Simulation summary

r²SCAN+rVV10 gives the reaction W-O + HCl → W-Cl + H-O of one molecule with one W-O bond in glassy WO3 (at one 1.7 Å bond picked for a low transition state, with the attacked W bonded to 5 O, and the leaving O to 1 W) (remark: this method missed its lab check on reaction energies; a learned potential made the glass; other bonds change too; its cells are open ones, with large voids; the search is unsure in glasses with a metal; the attacked bond doesn't fully break) a free energy of reaction (each gas at 1 bar, 25 °C) of -0.53 eV, a free energy of reaction (each gas at 1 bar, 400 °C) of 0.03 eV and a free energy of reaction (each gas at 1 bar, 900 °C) of 0.74 eV. HSE predicts that a V_O–F pair near the monoclinic HfO2(001)/amorphous SiO2 heterointerface (interface 1, 0.2 Å deep in the monoclinic HfO2) (remark: one site in one model; the defect moves or rebonds away from this site; its depth differs with its charge) has a net spin moment (charge state -1) of 0.00 μB, a length of the F atom's shortest bond, to Hf (charge state -1) of 2.093 Å and an intrinsic atomic orbital (IAO) charge of the F atom (charge state -1) of -0.47 e. HSE06 on r²SCAN geometries gives an In atom (bonded to 6 O; 2.63 Å from the defect) at interstitial H (charge -1; as a hydroxyl; nearest metals Zn at 2.2 Å, In at 2.4 Å, In at 2.6 Å, Zn at 2.7 Å and Zn at 2.8 Å) in amorphous InGaZnO_x (In/Ga/Zn molar ratio 2/1/3) (remark: such values missed their lab check, which had only other elements; a learned potential made the glass; it may ionize in a larger cell; metals trap two of the electrons, and in HSE06 such forms are almost never as stable as charge +1) a quadrupole coupling C_Q of ¹¹⁵In of -228 MHz. binary-encounter-Bethe (BEB) theory on Hartree-Fock orbitals with an ωB97M-V threshold gives gaseous InI (name: indium monoiodide) (remark: this method missed its lab check) a peak total electron-impact ionization cross section of 10.1 Å². r²SCAN gives an O atom (neighbours Zn at 1.94 Å (which has 4 O), Zn at 2.03 Å (5 O), In at 2.11 Å (5 O), Zn at 2.11 Å (3 O); 2.76 Å from the defect) at interstitial H (charge -1; as H on metal; nearest metals Zn at 1.6 Å, Zn at 1.9 Å, In at 2.2 Å, Zn at 3.0 Å and In at 3.4 Å) in amorphous In-Zn oxide (In:Zn = 1:2) (remark: such values missed their lab check; a learned potential made the glass; usually not the lowest form at this charge; the sign means little, as η is near 1) a quadrupole coupling C_Q of ¹⁷O of -2.74 MHz and a field-gradient asymmetry η of 0.91. rev-vdW-DF2//r²SCAN+rVV10 predicts that the reaction Mn(HCOO)* + Cl* → Mn vacancy + MnCl(HCOO)(g) at a top Mn atom (originally bonded to 5 Cl) on MnCl2(10-14) (in-plane supercell area: 1.58 nm2) (remark: not checked against measurements) has a desorption energy of the etch product of 2.38 eV. ωB97X-D3(BJ) predicts that the gas-phase oxidative addition Rh(EtCp) + Cl2 → Rh(EtCp)Cl2 has a reaction entropy at 298 K and 1 bar of -167.2 J/(mol K) and a zero-point contribution to the reaction enthalpy of 9.9 kJ/mol. HSE06 on r²SCAN geometries gives an In atom (bonded to 7 O at 2.12 to 2.52 Å) in amorphous InGaZnO_x (In/Ga/Zn molar ratio 2/3/1) (melt-quench model no. 8, without defects) (remark: such values missed their lab check, which had only other elements; a learned potential made the glass) a quadrupole coupling C_Q of ¹¹⁵In of 152 MHz. r²SCAN gives a free-standing 0.8 nm diameter [110] nanowire of OsAl in Pm-3m (16 atoms per repeat, as Al8Os8) (remark: partly reconstructed from the ideal cut; magnetic here, unlike the bulk, perhaps spuriously; functionals differ widely on its moments; its moments gain little, and may vanish with more k-points) a largest atomic magnetic moment of 0.19 μB, a lowest atomic magnetic moment (negative if opposed to the largest) of -0.04 μB and a net sum of the atomic magnetic moments (per 16-atom cell) of 0.60 μB. r²SCAN predicts that interstitial Ge (Ge(i)) diffusion in hexagonal vanadium nitride (VN) in P-6m2, No. 187 has a Bader charge of Ge (in the lowest state) of -0.16 e, a magnetic moment of Ge (in the lowest state) of 0 μB, a relaxation volume (in the lowest state) of 22.1 Å³, a shortest Ge-N distance (in the lowest state) of 1.82 Å and a shortest Ge-V distance (in the lowest state) of 2.24 Å. HSE06 on r²SCAN geometries predicts that an O atom (bonded to 3 In and 1 Ga at 1.93 to 2.29 Å) in amorphous InGaO_x (In/Ga = 1/2) (melt-quench model no. 3, without defects) (remark: such values missed their lab check; a learned potential made the glass) has a quadrupole coupling C_Q of ¹⁷O of 2.36 MHz. r²SCAN gives an O atom (bonded to 1 Ga and 3 Zn at 1.86 to 2.10 Å) in amorphous GaZnO_x (Ga/Zn = 1/5) (melt-quench model no. 6, without defects) (remark: such values missed their lab check; a learned potential made the glass; the sign means little, as η is near 1) a quadrupole coupling C_Q of ¹⁷O of -2.83 MHz and a field-gradient asymmetry η of 1. ωB97M-V//r²SCAN+rVV10 gives Ta(NtBu)(NEt2)3 adsorbed on Si(111), with one CH3 on each top Si atom (non-dissociative adsorption, θ = 0.65 nm⁻²) (remark: not checked against measurements) an adsorption energy (negative if bound) of -0.94 eV. r²SCAN on HSE06 geometries gives the (Hf(Al) + Y(Al)) complex in alpha-alumina (charge 0, spin 1/2, about C3 symmetry, nucleus: O with 4 Al at 1.86 to 1.99 Å, 3.42 Å from the atom with the most spin, mean of 3 alike) a quadrupole coupling eQVzz/h of ¹⁷O of 2.13 MHz and a net spin on the atom (in its Voronoi cell) of 0.007 electrons. HSE06 on r²SCAN geometries gives a Zn atom (bonded to 4 O; 3.97 Å from the defect) at an O vacancy holding one H (charge +1; as H on metal; the missing O was bonded to 2 Ga and 1 Zn; nearest metals Ga at 1.5 Å, Ga at 2.1 Å, Zn at 2.3 Å, Ga at 3.3 Å and Ga at 3.4 Å) in amorphous GaZnO_x (Ga/Zn = 1/1) (remark: such values missed their lab check; a learned potential made the glass) a quadrupole coupling C_Q of ⁶⁷Zn of -27.1 MHz. r²SCAN gives an In atom (bonded to 6 O at 2.07 to 2.38 Å) in amorphous InGaO_x (In/Ga = 3/1) (melt-quench model no. 7, without defects) (remark: such values missed their lab check, which had only other elements; a learned potential made the glass) a quadrupole coupling C_Q of ¹¹⁵In of 208 MHz and a field-gradient asymmetry η of 0.74. PBEsol on HSE06 geometries predicts that the (F(O) + Sc(Mg)) complex in rock-salt magnesium oxide (charge 0, spin 1, about Cs symmetry, nucleus: O with 6 Mg at 2.10 to 2.13 Å, 4.56 Å from the atom with the most spin, mean of 2 alike) (remark: the ground state is unsure; not a gapped ground state in this method) has an isotropic ¹⁷O hyperfine coupling a of -15.7 MHz, an axial ¹⁷O hyperfine coupling b (A∥ = a + 2b) of -0.48 MHz, a quadrupole coupling eQVzz/h of ¹⁷O of 0.39 MHz and a net spin on the atom (in its Voronoi cell) of 0.011 electrons. rev-vdW-DF2 gives the band of the antisymmetric Si-C stretch of CH3 bonded to Si (mixed with the rock of CH3 bonded to Si; one mode per cell) at the reacting site after the step SiMe3(NMe2) → SiMe3* + NMe2* on bare InP(110) surface with no adsorbates (slab model with a cell area of 1.5 nm²) (remark: the product may have lower forms) a harmonic wavenumber of 670 cm-1. GGA-PBEsol gives the band of the C-H stretch of CH2 bonded to C and N (the 2nd highest in wavenumber of 3 such; one mode per cell) at the reacting site after the step O-H* + SiMe3(NC4H8) → O-SiMe2(NC4H8)* + CH4 on α-cristobalite SiO2(101) with 4.9 single silanols per nm² (1.6 nm² cell) (remark: the product may have lower forms) a mean length of the stretching bonds of 1.103 Å. RPBE on r²SCAN+rVV10 geometries predicts that a shorted metal-ferroelectric-metal structure of Pca2_1 Hf0.5Zr0.5O2(001) with Ti-terminated TiN(111) as top and bottom electrodes (8 cation planes thick, ordered alloy, rock-salt TiN strained to fit the film, abrupt single-domain model, polarization counted from cubic fluorite, with Nb in place of all the outermost cations and 1/2 O added for each outermost cation at its top interface, at the bottom electrode) (remark: the same calculation in r2SCAN+rVV10 missed its lab check; includes any change in the interface's bonding) has a change in the electron barrier on polarization switching (pointing away from the electrode minus toward it) of 0.58 eV. HISS + transition-state theory with r²SCAN prefactors gives O_i defect in amorphous In-Ga-Zn oxide, cation ratio In:Ga:Zn = 1:3:2 (mean across sites) (remark: a learned potential made the glass; not checked against measurements; it may sooner change its charge at most sites; a lower hop is often missed) a log10 of the lowest-barrier hop's rate per second (charge 0, the O-O bond passes to another pair of O, at 100 °C) of -10.9, a log10 of the lowest-barrier hop's rate per second (charge 0, the O-O bond passes to another pair of O, at 250 °C) of -4.1 and a log10 of the lowest-barrier hop's rate per second (charge 0, the O-O bond passes to another pair of O, at 400 °C) of -0.3. optB88-vdW//rev-vdW-DF2 predicts that O3 adsorbed on Cl-precovered Ir(111) with 7.8 Cl atoms per nm² (periodic surface cell of 1.03 square nanometres) (remark: the same calculation in rev-vdW-DF2 missed its lab check on clean surfaces; an adsorbed state may be short-lived; only a state on top of the layer, and a chemisorbed one may have been missed; it may split as it lands; the search may have missed a lower arrangement of the layer) has an adsorption energy (negative if bound) of -0.31 eV. binary-encounter-Bethe (BEB) theory on G0W0 levels//ωB97X-D3(BJ) predicts that gaseous Ru(C6H6)(chd) (name: (benzene)(1,3-cyclohexadiene)ruthenium) (remark: not checked against measurements) has a peak total electron-impact ionization cross section of 39.3 Å² and an electron energy at the peak of the ionization cross section of 70 eV. HSE gives free-standing 2H-WSe2 monolayer with Re at the W site (remark: a charge is only barely stable; such values missed their lab check) a transition level above valence band (0/-1) of 1.96 eV, a transition level below conduction band (0/-1) of 0.12 eV and a transition level relative to the vacuum level (0/-1) of -3.52 eV.